At the MACE-MPA-0+D3(BJ) (machine-learned potential) level, MgV2O2F8 [C2/m] (remark: without LO-TO splitting) shows a highest zone-center phonon frequency of 1056 cm⁻¹.
According to HSE03, neutral Ge on the Rh site (Ge_Rh) (5-fold site) in Rh5Ge7 [I4mm] (periodic cell with 36 atoms) has a density of states within about 0.4 eV of the Fermi level of 0.298 states/eV per atom.